formula; case; functional; remark; result
a-HfO2 (6.7 OH nm⁻²) bearing O-Ru(cymene)(chd·H)* from O-H* + Ru(cymene)(chd) → O-Ru(cymene)(chd·H)*; reaction Ru(cymene)(chd·H)* + H2 → RuH(cymene)(chd·H)* + H* (with that H on an atom that held the fragment), lateral cell area: 1.19 nm²; ωB97M-V//r2SCAN+rVV10; "not checked against measurements; a product has no bond to the surface, and might desorb; one patch of a glass that a learned potential made; other bonds change too"; reaction energy to the adsorbed products, relative to the separated reactants -0.59 eV
bare (111) face of copper; "reaction C2F3O2* + H2O → CF3COOH + OH* at a full inhibitor layer of CF3COOH (bound by CF3COOH → C2O2F3* + ½ H2; 6.1 per nm²), lateral cell area: 1.48 nm²"; rev-vdW-DF2//r2SCAN+rVV10; "r2SCAN+rVV10 missed its lab check on layers' densities and losses; includes a rearrangement of the surface"; energy barrier with respect to the adsorbed state 0.70 eV
native oxide of molybdenum, modeled as amorphous MoO3 with 4.1 OH per nm²; "tricarbonyl(trimethylenemethane)ruthenium adsorbed on a full inhibitor layer of bis(dimethylamino)dimethylsilane (bound by SiMe2(NMe2)2 + H* → SiC4H12N* + C2H7N; 2.0 per nm²), less one molecule per cell,, lateral cell area: 1.46 nm²"; HSE06-D3(BJ)//r2SCAN+rVV10; "not checked against measurements; one patch of a glass that a learned potential made; the reference layer relaxed to a lower form"; molecular ΔE_ads (negative for binding) -0.97 eV
bare (0001) face of ruthenium; "reaction RuO4 → RuO3* + O* at a full inhibitor layer of (dimethylamino)dimethyl(octyl)silane (bound by SiMe2(nOct)(NMe2) → SiC12H28N* + ½ H2; 1.9 per nm²), in-plane cell area 1.57 nm², pressure of the gas 10 Pa"; transition-state theory on rev-vdW-DF2//r2SCAN+rVV10; "not checked against measurements; an unconfirmed saddle; with estimated vibrations"; decadic logarithm of the reaction probability per incident molecule at 250 °C 0.0
bare (110) face of tungsten; "reaction Hf(NMe2)4 → C8H23HfN4* + H* (by C-H scission; Hf(NMe2)4 = tetrakis(dimethylamido)hafnium) at a full inhibitor layer of benzoic acid (bound by PhCOOH → C7H5O2* + ½ H2; 2.0 per nm²), lateral cell area: 1.48 nm²"; rev-vdW-DF2//r2SCAN+rVV10; not checked against measurements; "energy of the transition state with respect to the separated reactants 0.13 eV; energy barrier with respect to the adsorbed state 0.89 eV; shift of the transition-state energy by the inhibitor, inhibited less uninhibited surface, each at its best site 3.17 eV; reaction energy to the adsorbed products, relative to the separated reactants -0.72 eV"
bare TiN(100); "(cyclopentadienyl)indium adsorbed on a full inhibitor layer of aniline (bound by aniline → C6H6N* + ½ H2; 4.5 per nm²), 1.78 nm² cell"; r2SCAN+rVV10; "not checked against measurements; its electronic state is in doubt"; molecular ΔE_ads (negative for binding) -0.29 eV
amorphous SiO2 surface with an OH density of 4.1 nm⁻²; "reaction O-[C3H9Si]* + Cu(dmap)2 → O-Cu(dmap)* + [C3H9Si]dmap (Cu(dmap)2 = bis(1-dimethylamino-2-propoxo)copper) at a full inhibitor layer of (dimethylamino)trimethylsilane (bound by SiMe3(NMe2) + H* → SiC3H9* + C2H7N; 2.8 per nm²), in-plane cell area 1.45 nm², pressure of the gas 10 Pa"; transition-state theory on rev-vdW-DF2//r2SCAN+rVV10; "not checked against measurements; an unconfirmed saddle; crowded by its periodic images; one patch of a glass that a learned potential made; the slab has a lower form; with estimated vibrations"; "log₁₀ of the net reaction rate per surface site (s⁻¹) at 150 °C, side reactions ignored -29.5; log₁₀ of the net reaction rate per surface site (s⁻¹) at 250 °C, side reactions ignored -24.9; log₁₀ of the net reaction rate per surface site (s⁻¹) at 350 °C, side reactions ignored -21.7"
wurtzite CoO(0001) with 5.7 bridging OH per nm² (a model of cobalt's native oxide); "reaction O-H* + HfCl4 → O-HfCl3* + HCl at a full inhibitor layer of butylphosphonic acid (bound by BuPO3H2 → PC4H10O3* + H*; 2.8 per nm²), less one molecule per cell,, 1.40 nm² cell, gas at 10 Pa"; transition-state theory on HSE06-D3(BJ)//r2SCAN+rVV10; "not checked against measurements; a surface atom is drawn up, over an unknown barrier; from a constrained structure, not a true saddle; the separated products may be too high; with estimated vibrations"; "log₁₀ of the net reaction rate per surface site (s⁻¹) at 150 °C, side reactions ignored -8.8; log₁₀ of the net reaction rate per surface site (s⁻¹) at 250 °C, side reactions ignored -4.6; log₁₀ of the net reaction rate per surface site (s⁻¹) at 350 °C, side reactions ignored -1.8"
disordered RuO2 layer on Ru(0001), with 3.8 OH per nm² (a model of ruthenium's native oxide); "bis(ethylcyclopentadienyl)ruthenium adsorbed on a full inhibitor layer of bis(dimethylamino)dimethylsilane (bound by SiMe2(NMe2)2 + H* → SiC4H12N* + C2H7N; 1.9 per nm²), 1.57 nm² cell"; transition-state theory on r2SCAN+rVV10; "not checked against measurements; one patch of a glass that a learned potential made; with estimated vibrations"; "molecular desorption activation energy from the local Arrhenius slope at 250 °C 0.71 eV; log10 of the frequency factor for molecular desorption in s⁻¹ at 250 °C 18.2; lg(k_des/s⁻¹), molecular desorption, T = 150 °C 9.7; lg(k_des/s⁻¹), molecular desorption, T = 250 °C 11.4; lg(k_des/s⁻¹), molecular desorption, T = 350 °C 12.5"
bare (111) face of platinum; "reaction Hf(OiPr)4 → C12H27HfO4* + H* (by C-H scission; Hf(OiPr)4 = tetraisopropoxohafnium), lateral cell area: 1.67 nm²"; r2SCAN+rVV10; "not checked against measurements; its electronic state is in doubt"; adsorbed-product state energy with respect to the isolated reactants (with annealing of the surface) -3.17 eV
bare (110) face of molybdenum; "MoF6 adsorbed on a full inhibitor layer of butylphosphonic acid (bound by BuPO3H2 → PC4H10O3* + ½ H2; 5.9 per nm²), less one molecule per cell,, lateral cell area: 1.54 nm²"; transition-state theory on rev-vdW-DF2//r2SCAN+rVV10; "not checked against measurements; each molecule is taken to wait as the bound ion; the adsorbed precursor is ionized, so this holds only at about one per cell; the reference layer relaxed to a lower form; with estimated vibrations"; "molecular desorption activation energy from the local Arrhenius slope at 400 °C 1.59 eV; lg(k_des/s⁻¹), molecular desorption, T = 250 °C -0.1; lg(k_des/s⁻¹), molecular desorption, T = 400 °C 3.4; lg(k_des/s⁻¹), molecular desorption, T = 550 °C 5.5"
Si-H/NH-terminated β-Si3N4(0001) (6.0 and 6.0 nm⁻², respectively); reaction N-H* + Ru(tmm)(CO)3 → N-Ru(CO)3(tmm·H)* (Ru(tmm)(CO)3 = tricarbonyl(trimethylenemethane)ruthenium), lateral cell area: 1.50 nm²; ωB97M-V//r2SCAN+rVV10; r2SCAN+rVV10 missed its lab check on barriers; "energy barrier with respect to the adsorbed state 2.93 eV; energy of the transition state with respect to the separated reactants 2.34 eV"